Within DFT-PBEsol, CuAuTiHf (P4mm, No. 99) is found to have a lowest zone-center optical phonon frequency (negative if imaginary) of 102.5 cm-1, a phonon-limited basal-plane resistivity at 300 K of 15.19 μΩ-cm, a phonon resistivity ρph parallel to c at T = 300 K of 22.64 μΩ-cm, an electron-phonon coupling constant λ of 0.272 and an electron mean free path at 300 K of 7.446 nm.
Within DFT-HSE06, LaSF (P4/nmm) is found to have a calculated energy gap of 2.34 eV. As measured, it has an optical gap of 3.0 eV (tetragonal, PbFCl type, diffuse reflectance).
Within DFT-HSE06, beta-MgAgSb (P4/nmm) is found to have a lowest zone-center optical phonon frequency (negative if imaginary) of 46.37 cm-1.
BiGaO2S (P4mm) was studied in BEEF-vdW, where its formation energy equals -1.26 eV/atom.